Calculated properties

| Formula | Symmetry | Theory | Result |
|---|---|---|---|
| LuGeO3Cl | C2/m, no. 12 | r2SCAN | mean Bader basin volume (Lu) 12.4 Å³; mean Bader basin volume (Ge) 6.3 Å³; mean Bader basin volume (O) 12.8 Å³; mean Bader basin volume (Cl) 26.3 Å³ |
| YGaSi | Imma | r2SCAN | mean Bader basin volume (Y) 16.3 Å³; mean Bader basin volume (Ga) 21.5 Å³; mean Bader basin volume (Si) 21.6 Å³ |
| AgNiSc2 | P4/mmm, no. 123 | r2SCAN | mean Bader basin volume (Sc) 11.5 Å³; mean Bader basin volume (Ni) 23.0 Å³; mean Bader basin volume (Ag) 25.3 Å³ |
| Nb2Mo4Ge3C3 | C2/c | r2SCAN | mean Bader basin volume (Nb) 12.6 Å³; mean Bader basin volume (Mo) 13.3 Å³; mean Bader basin volume (Ge) 18.1 Å³; mean Bader basin volume (C) 10.1 Å³ |
| C12H14N2OS | P-1, no. 2 | r2SCAN+rVV10 | mean Bader basin volume (C) 9.4 Å³; mean Bader basin volume (H) 6.3 Å³; mean Bader basin volume (O) 17.2 Å³; mean Bader basin volume (N) 14.5 Å³; mean Bader basin volume (S) 25.0 Å³ |
| Au7Ag5 | C2/m, no. 12 | r2SCAN | mean Bader basin volume (Ag) 15.7 Å³; mean Bader basin volume (Au) 18.6 Å³ |
| Ti2PdBa4O10 | Cmce, no. 64 | r2SCAN | mean Bader basin volume (Ba) 23.1 Å³; mean Bader basin volume (Pd) 10.6 Å³; mean Bader basin volume (Ti) 6.9 Å³; mean Bader basin volume (O) 13.7 Å³ |
| Ag3In2As3O12 | C2/c, no. 15 | r2SCAN | mean Bader basin volume (Ag) 18.6 Å³; mean Bader basin volume (In) 11.8 Å³; mean Bader basin volume (As) 7.7 Å³; mean Bader basin volume (O) 13.8 Å³ |
| Ba8Te4Se3S | R-3m | r2SCAN+rVV10 | mean Bader basin volume (Ba) 29.1 Å³; mean Bader basin volume (Te) 54.0 Å³; mean Bader basin volume (Se) 44.7 Å³; mean Bader basin volume (S) 41.2 Å³ |
| Na2ZnTiO4 | I-4 | r2SCAN | mean Bader basin volume (Na) 9.0 Å³; mean Bader basin volume (Zn) 11.3 Å³; mean Bader basin volume (Ti) 8.4 Å³; mean Bader basin volume (O) 17.8 Å³ |
| BeK4P2 | R-3m, no. 166 | r2SCAN+rVV10 | mean Bader basin volume (K) 24.9 Å³; mean Bader basin volume (Be) 4.2 Å³; mean Bader basin volume (P) 55.8 Å³ |
| Rh4LuB4 | I4_1/acd, no. 142 | r2SCAN | mean Bader basin volume (Lu) 13.0 Å³; mean Bader basin volume (Rh) 14.9 Å³; mean Bader basin volume (B) 7.6 Å³ |